DFT results

Compound & Space group & System & Functional & Result \\
\hline
Ni$_2$CuAl & I4/mmm & - & PBEsol & Drude plasma frequency for light polarized along c 7.697 eV; directionally averaged resistivity–mean free path product 9.590 10⁻¹⁶ Ω m²; ρ$_{0λ}$ within the basal plane 13.78 10⁻¹⁶ Ω m²; ρλ along the c-axis 5.964 10⁻¹⁶ Ω m²; relative energy vs. the P4/mmm polymorph 12.51 meV atom⁻¹; Poisson's ratio ν$_H$ in the Hill approximation 0.313 \\
cubic calcium hexafluorozirconate & - & +0.8% (001) biaxial strain & HSE06+BSE & binding energy of the first direct exciton 3.715 eV; energy of the lowest optically active exciton 6.478 eV; index of refraction at 589 nm (excitons included) 1.464 \\
MgZn$_2$CdTe$_2$Se$_2$ & Pm & - & PET-MAD-S 1.6+D3(BJ) (machine-learned potential) & heat of formation -0.80 eV/atom \\
AlGaSb$_2$O$_8$ & P2 & -0.5% (001) biaxial strain & DD-r²SCANH & calculated direct gap E$_g$,dir 5.001 eV \\
TaNb$_2$Mo$_3$Al$_2$ & C2 & - & HSE06 & heat of formation -0.26 eV/atom \\
HfSnSe$_2$Te$_2$ & P$\bar{3}$m1 & - & SCAN+rVV10 & density of states N(E) averaged over approximately E$_F$ ± 0.2 eV 0.271 states/eV per atom \\
Mg$_2$Zn$_3$STe$_4$ & R3m & - & RS-DDH & calculated direct gap E$_g$,dir 2.237 eV \\
BaAlSb2O8 & P-3m1 & - & r²SCAN+D4 & heat of formation -1.85 eV/atom \\